DFT results

compound & system & method & remark & result \\
\hline
non-crystalline In-Zn oxide of metal composition In:Zn = 1:2 & O atom (bonded to 4 Zn; 3.77 Å from the defect) at an O vacancy (charge +2; the missing O was bonded to 1 In and 3 Zn; nearest metals Zn at 2.0 Å, Zn at 2.2 Å, In at 2.4 Å, Zn at 2.7 Å and Zn at 3.3 Å) & DFT (r2SCAN) & such values missed their lab check; a learned potential made the glass; includes a lasting rearrangement of the glass & ¹⁷O NMR quadrupolar coupling parameter C_Q 2.52 MHz; asymmetry parameter η of the electric field gradient tensor 0.52 \\
a-InGaZnO4 at a low density of 5.24 g/cm³ & O atom (bonded to 2 In and 1 Zn; 3.50 Å from the defect) at interstitial H (charge +1; as a hydroxyl; nearest metals Ga at 2.3 Å, Zn at 2.6 Å, Zn at 2.8 Å, Ga at 3.3 Å and In at 3.5 Å) & DFT (r2SCAN) & such values missed their lab check; a learned potential made the glass & ¹⁷O NMR quadrupolar coupling parameter C_Q 5.09 MHz; asymmetry parameter η of the electric field gradient tensor 0.28 \\
In2O3 (amorphous) & O atom (bonded to 4 In at 2.11 to 2.59 Å) (the lower in coupling of 2 such), defect-free, quenched sample 4 & LAK on r²SCAN geometries & such values missed their lab check; a learned potential made the glass & ¹⁷O NMR quadrupolar coupling parameter C_Q -3.02 MHz \\
amorphous 2:1:3 indium-gallium-zinc oxide & O atom (bonded to 2 In, 1 Ga and 1 Zn; 3.02 Å from the defect) at an O vacancy (charge 0; the missing O was bonded to 1 In, 2 Ga and 1 Zn; nearest metals Ga at 1.5 Å, In at 1.9 Å, Zn at 2.0 Å, Ga at 2.4 Å and In at 3.2 Å) & LAK on r²SCAN geometries & such values missed their lab check; a learned potential made the glass & ¹⁷O NMR quadrupolar coupling parameter C_Q 2.59 MHz \\